At the GGA-PBEsol level, tetragonal Sr₂ZrSnO₆ [I4/m, tetragonal] (under biaxial strain of -1% in the (110) plane) shows a calculated energy gap of 4.29 eV.

At the PET-OMAD-S (machine-learned potential) level, monoclinic Hf₂ZrTiSi₄ [Pm, monoclinic] (under biaxial strain of -1.5% in the (100) plane) shows a volume of 16.0 Å^3/atom.

At the revPBE level, ZrVSiN [R3m] shows an electronic density of states near the Fermi level (within about 0.2 eV) of 0.625 states/eV per atom and an average electron speed at the Fermi level of 3.294 10⁵ m/s.

At the PBE+D3(BJ) level, tetragonal Sr₃Co₂O₅Cl₂ [I4/mmm, tetragonal] (uniaxial ε_[110] = +1.5%, ε⊥ = 0) (remark: doubtful) shows a largest on-site spin moment of 1.481 μB.

At the WC level, GaAlAs2 [Cm] (-1.6% biaxial strain in the (100) plane) shows a calculated energy gap of 1.03 eV.

According to PBE+D3(BJ), P-AuBr has a lowest zone-centre optic mode frequency (negative when imaginary) of 21.18 cm⁻¹, a direction-averaged optical dielectric constant of 6.322 and a zero-frequency electronic refractive index (directional average) of 2.514.

According to PET-MAD-S 1.6 (machine-learned potential), hexagonal Mg₇Li [P-6m2, hexagonal] (under biaxial strain of -1.5% in the (0001) plane) has a strain energy per atom of 2.846 meV atom⁻¹ and a mean in-plane normal stress in the tension-positive convention of -1.400 GPa.

According to r²SCAN, cubic BaPbSO₆ [F-43m, cubic] has a lowest zone-centre optic mode frequency (negative when imaginary) of -32.02 cm⁻¹.

According to GGA-PBE, monoclinic HfGe₂SiO₈ [C2, monoclinic] has a calculated minimum direct band gap of 4.225 eV.

According to PET-OMAD-S (machine-learned potential), ZrTi2VSi4 [Pmm2] has a lowest zone-centre optic mode frequency (negative when imaginary) of 63.46 cm⁻¹.

At the MACE-MPA-0 (machine-learned potential) level, orthorhombic ZnGeN2 [Pna21] (+1.5% biaxial strain in the (001) plane) shows a strain energy per atom of 6.279 meV atom⁻¹ and a mean in-plane normal stress in the tension-positive convention of 5.502 GPa.

According to PET-OMat-S (machine-learned potential), tetragonal Fe₆AlPN₂ [I-42m, tetragonal] has a lowest zone-centre optic mode frequency (negative when imaginary) of 84.58 cm⁻¹.